Simulation summary

| Formula | Symmetry | Case | Method | Volume [Å³ per atom] |
|---|---|---|---|---|
| Rh3Ni7 | C2/m | -1% biaxial strain in the (100) plane | MACE-MPA-0 (machine-learned potential) | 11.9 |
| chalcopyrite ZnSnP2 | I-42d | - | GGA-PBEsol | 22.3 |